With PBEsol ΔSCF on r2SCAN+rVV10 geometries, we obtain for an S atom (in a molecule with no bond to the surface; bonded to 3 O and C; accepting an H bond from O) of intact adsorbed MeSO3H on dimerized Si(100) (2×1) fully covered by OH/H pairs, one per dimer, with the OH groups in line along one side of the row (areal coverage of 0.85 per square nanometer) (remark: its lab check passed, but had no case like this; the surface is metastable, as it has a lower form; at best metastable, as a reacted form is lower) a S 2p3/2 binding energy (referenced to the vacuum level of the adsorbate-free surface, calibrated to one measured line) of 173.17 eV.

Calculations on an S atom (bonded to 2 H, and to Si of the surface) of intact adsorbed H2S on bare (10$\bar{1}$0) β-Si$_{3}$N$_{4}$ (areal coverage of 0.76 per square nanometer) with PBEsol ΔSCF on r2SCAN+rVV10 geometries (remark: its lab check passed, but had no case like this; less sure, as electrons probably drifted into a level that the hole pulls down) yield a S 2p3/2 binding energy (referenced to the vacuum level of the adsorbate-free surface, calibrated to one measured line) of 171.87 eV.

Calculations on an S atom (bonded to H and C, and to 2 Co of the surface) of intact adsorbed BuSH on uncovered (0001) face of cobalt (areal coverage of 1.19 per square nanometer) with RPBE ΔSCF on r2SCAN+rVV10 geometries (remark: its lab check passed, but had no case like this; at best metastable, as a reacted form is lower) yield a S 2p3/2 binding energy (referenced to the Fermi level, calibrated to one measured line) of 163.78 eV.